Simulation summary

At the HSE06 on r²SCAN geometries level, an O atom (bonded to 1 In and 2 Ga at 1.85 to 2.19 Å) in low-density amorphous InGaZnO4 (5.53 g/cm³) (defect-free, quenched sample 5) (remark: such values missed their lab check; a learned potential made the glass) shows a ¹⁷O C_Q of 5.54 MHz.
At the HSE06 on r²SCAN geometries level, an O atom (neighbours Ga at 1.94 Å (which has 5 O), Ga at 2.00 Å (4 O), Zn at 2.02 Å (5 O), Zn at 2.06 Å (5 O); 2.85 Å from the defect) at an O vacancy (charge +1; the missing O was bonded to 3 Ga; nearest metals Ga at 1.8 Å, Ga at 2.0 Å, Ga at 2.2 Å, Ga at 3.1 Å and Zn at 3.1 Å) in amorphous phase of In-Ga-Zn-O with 1:4:1 cation stoichiometry (remark: a learned potential made the glass; it may ionize in a larger cell; this form is never the stable one in HSE06) shows a spin-up minus spin-down s-electron count in the atomic PAW sphere of 0.013 electrons and a p contribution to the atom's net spin in its projector augmented-wave (PAW) sphere of 0.039 electrons.
At the r²SCAN+rVV10//rev-vdW-DF2 level, the reaction Ru(C2H5)Cp(CO)2* → Ru(cyclo[CCHCHCHCH])(C2H5)(CO)2* + H* on Ru(10-15) (remark: this method puts whole depositions too far uphill) shows a ΔE_rxn (species adsorbed separately) of -1.78 eV.
At the HSE06 + transition-state theory with r²SCAN prefactors level, O vacancy in amorphous In–Ga–Zn–O with a cation ratio In:Ga:Zn of 2:3:1 (mean over samples) (remark: a learned potential made the glass; not checked against measurements) shows a log₁₀(D / cm² s⁻¹) in charge state +2 at 100 °C of -22.0, a log₁₀(D / cm² s⁻¹) in charge state +2 at 200 °C of -17.6, a log₁₀(D / cm² s⁻¹) in charge state +2 at 300 °C of -14.8 and a log₁₀(D / cm² s⁻¹) in charge state +2 at 400 °C of -12.8.
According to ωB97M-V//ωB97X-D3(BJ), the gas-phase dissociation LaMe2(OH)⁺ → LaMe2 + OH⁺ (remark: not checked against measurements) has an energy of dissociation at 0 K of 11.23 eV.
According to PBE0-D3(BJ)/SMD//B3LYP-D4, the two-HF pathway for W–O cleavage in the WO2(OH)-OWO2OH model of WO3 in aqueous solution (3 further explicit waters, etchant at 1 mol/L, its parts already together, a path on which the metal first binds the new group) (remark: this method missed its lab check; the change with temperature is unreliable; rough, as its top isn't a saddle; the metal has fewer neighbors than in many solids, so may react far more easily than its film; the metal may hold too few waters; ωB97M-V's barriers on metals are below measured ones; forms with a further bridge, which can be much lower, were left out) has a log10 of the reaction rate per bond in 1/s from the Eyring equation at 80 °C with the preassociated etchant complex at 1 M of 5.1.
At the r²SCAN+rVV10 level, single Hf vacancy in a freestanding 1T-HfS2 monolayer (remark: one charge is never the lowest in HSE06 (negative U); such values missed their lab check) shows a (+/0) CTL above the VBM of -0.17 eV, a (+/0) CTL below the CBM of 1.80 eV, a defect level ε(+1/0) with respect to the vacuum level of -6.88 eV, a (0/−) CTL above the VBM of 1.37 eV, a (0/−) CTL below the CBM of 0.25 eV and a defect level ε(0/-1) with respect to the vacuum level of -5.34 eV.
At the harmonic transition-state theory on rev-vdW-DF2 level, the reaction Rh(EtCp)(chd)* + O* → Rh(cyclo[CH2CHCHCHCHCH])(EtCp)* + OH* on Rh(111) (chd: 1,3-cyclohexadiene) (remark: this method missed its lab check on barriers) shows a log10 of the forward rate constant in s⁻¹ at 200 °C, per site at unit coverages of 2.1, a log10 of the forward rate constant in s⁻¹ at 300 °C, per site at unit coverages of 4.0, a log10 of the forward rate constant in s⁻¹ at 400 °C, per site at unit coverages of 5.3 and a lg(k_rev/s⁻¹) at 300 °C, site-normalised, unit coverages of -13.3.
According to ωB97X-D3(BJ), gaseous OsOCl4⁺ (doublet, cation of: tetrachlorooxoosmium) has a charge on the Os atom from Hirshfeld population analysis (HPA) of 0.71 e, a charge on the O atom from Hirshfeld population analysis (HPA) of -0.02 e, a Hirshfeld charge q(Cl) per atom of 0.08 e, a Hirshfeld ρs(Os) of 0.63, a Hirshfeld ρs(O) of -0.04 and a Hirshfeld spin density on each chlorine atom of 0.10.
According to DFT (r2SCAN), a Zn atom (bonded to 4 O; to 5 O without the defect; 2.60 Å from the defect) at an O vacancy holding one H (charge +1; as H on metal; the missing O was bonded to 2 In and 2 Zn; nearest metals Zn at 1.8 Å, In at 2.2 Å, In at 2.4 Å, Zn at 2.6 Å and Zn at 3.0 Å) in a-InZnO (In:Zn = 1:3) (remark: such values missed their lab check; a learned potential made the glass) has a QCC C_Q for Zn-67 of 23.0 MHz and an electric field gradient asymmetry parameter of 0.12.
According to RPBE//r²SCAN+rVV10, the reaction SiHCl3(g) → SiHCl2* + Cl* (dissociative adsorption) at two bonded surface atoms (bare Ge and bare Ge) on Si(110) surface with its remaining dangling bonds terminated by H (1.25 nm² cell) (remark: not checked against measurements) has an adsorption energy prior to reaction, negative for binding of 0.23 eV and a reaction energy from separated reactants to product of -0.45 eV.
At the scalar-relativistic r²SCAN level, an isolated system of two neutral thallium atoms (lowest electronic state found, the interaction energy over the bare nuclei's repulsion) (remark: not checked against measurements) shows an interatomic screening function at 0.45 Å separation of 0.0403, an interatomic screening function at 0.5 Å separation of 0.0313, an interatomic screening function at 0.6 Å separation of 0.0200, an interatomic screening function at 0.7 Å separation of 0.0134, an interatomic screening function at 0.8 Å separation of 0.00908 and an interatomic screening function at 0.9 Å separation of 0.00628.